An Os substitutional on Sn (Os_Sn) in rutile O2Sn (overall spin moment 2 μB when the defect charge is +2, 3 μB when it is +1, metastable arrangement when it is +2) was studied in DD-r²SCAN (remark: such values missed their lab check), where its emission bandwidth at 0 K for electron capture by a center of charge +2 equals 0.54 eV. An Ir substitutional on Zr (Ir_Zr) in monoclinic O2Zr in No. 14 (spin-polarized, total moment 1 μB at charge state -4 and 0 μB at charge state -5) was studied in DD-r²SCAN (remark: it has rearranged away from the named sites; one charge is never the lowest (negative U); the host also self-traps holes; such values missed their lab check), where its PL FWHM (0 K, hole capture, initial charge -5) equals 0.48 eV. A Mg substitutional on Si complexed with Li in an interstitial position (Mg_Si–Li_i) in alpha-quartz O2Si (spin-polarized, total moment 1 μB at charge state 0 and 0 μB at charge state -1) was studied in HISS (remark: such values missed their lab check), where its emission bandwidth at 0 K for electron capture by a center of charge 0 equals 0.74 eV. Vanadium (V, which isn't a vacancy) on Ga's site in zinc-blende GaP in F-43m (net spin 2 μB at charge 0 and 3 μB at charge -1) was studied in DFT (r2SCAN) (remark: such values missed their lab check), where its emission bandwidth at 0 K for electron capture by a center of charge 0 equals 0.14 eV and its PL FWHM (0 K, hole capture, initial charge -1) equals 0.15 eV. A substitutional Au atom complexed with a substitutional Bi atom (Au_Si–Bi_Si) in diamond cubic Si (overall spin moment 3 μB when the defect charge is +1, 2 μB when it is 0, metastable arrangement when it is 0) was studied in hybrid DFT (HSE06) (remark: the spin is unsure; such values missed their lab check), where its emission bandwidth at 0 K for electron capture by a center of charge +1 equals 0.08 eV and its PL FWHM (0 K, hole capture, initial charge 0) equals 0.08 eV. An oxygen divacancy (Vac_O–Vac_O) in ordered Hf0.5Zr0.5O2 in No. 7 (O site with Hf×2, Zr×2 at ⟨d⟩ = 2.19 Å plus O site with Hf×2, Zr×2 at ⟨d⟩ = 2.19 Å, spin moment 1 μB at q = +1, 0 μB at q = 0, metastable configuration for q = +1) was studied in HISS (remark: the host also self-traps holes; such values missed their lab check), where its PL FWHM (0 K, hole capture, initial charge 0) equals 0.44 eV. Within DD-r²SCAN, a C self-interstitial complexed with O in an interstitial position (C_i–O_i) in 4H-CSi (spin-polarized, total moment 1 μB at charge state +1 and 0 μB at charge state 0) (remark: such values missed their lab check) is found to have an emission bandwidth at 0 K for electron capture by a center of charge +1 of 0.28 eV and a PL FWHM (0 K, hole capture, initial charge 0) of 0.49 eV. Within DD-r²SCAN, a F substitutional on O complexed with H in an interstitial position (F_O–H_i) in corundum (Al2O3) (overall spin moment 1 μB when the defect charge is +3, 0 μB when it is +2, metastable arrangement when it is +3) (remark: the pair isn't bound at some charges; such values missed their lab check) is found to have an emission bandwidth at 0 K for electron capture by a center of charge +3 of 0.83 eV. A vanadium substitutional on Y in C-type O3Y2 (Y site with 6 O ligands, mean bond length 2.28 Å, net spin moment 1 μB when the charge is +1 and 2 μB when it is 0) was studied in hybrid DFT (HSE06) (remark: the host also self-traps holes; such values missed their lab check), where its PL FWHM (0 K, hole capture, initial charge 0) equals 0.60 eV. A Nb substitutional on Hf complexed with H in an interstitial position (Nb_Hf–H_i) in baddeleyite-type HfO2 (overall spin moment 0 μB when the defect charge is +2, 1 μB when it is +1, metastable arrangement when it is +1) was studied in DFT (r2SCAN) (remark: the pair isn't bound at some charges; the host also self-traps holes; such values missed their lab check), where its PL FWHM (0 K, hole capture, initial charge +1) equals 0.54 eV. A Be substitutional on Ga complexed with a N vacancy defect (Be_Ga–Vac_N) in wurtzite GaN (spin-polarized, total moment 0 μB at charge state +2 and 1 μB at charge state +1) was studied in hybrid DFT (HSE06) (remark: one charge is never the lowest (negative U); such values missed their lab check), where its emission bandwidth at 0 K for electron capture by a center of charge +2 equals 0.41 eV. A C self-interstitial (C_i) in cubic diamond (C) (overall spin moment 1 μB when the defect charge is -1, 0 μB when it is -2, metastable arrangement when it is -2) was studied in DD-r²SCAN (remark: one charge would lose its carrier to a band; such values missed their lab check), where its PL FWHM (0 K, hole capture, initial charge -2) equals 0.18 eV.